{"compound": "IrCo3Pt", "space_group": "R3m", "method": "mBEEF", "magnetic moment [μB per atom]": 1.28}
{"compound": "VCuTe2", "space_group": "P2_1/m, #11", "method": "r²SCAN", "magnetic moment [μB per atom]": 0.50}
{"compound": "double perovskite Ba2ErNbO6", "method": "r²SCAN", "magnetic moment [μB per atom]": 0.30}
{"compound": "Ca6AlFeO2", "space_group": "Fm-3m, #225", "method": "DFT-LDA", "remark": "doubtful", "magnetic moment [μB per atom]": 0.19}
{"compound": "PdRuF6", "space_group": "P-3, #147", "method": "r²SCAN", "magnetic moment [μB per atom]": 0.00}
{"compound": "Fe2Si", "space_group": "P-62m, #189", "method": "GGA-PBEsol", "magnetic moment [μB per atom]": 1.29}
{"compound": "Mn2PtAl3", "space_group": "Pmmm, #47", "system": "FM configuration", "method": "DFT-LDA", "magnetic moment [μB per atom]": 0.46}
{"compound": "NaNdO2", "space_group": "R-3m, #166", "method": "GGA-PBEsol", "magnetic moment [μB per atom]": 0.75}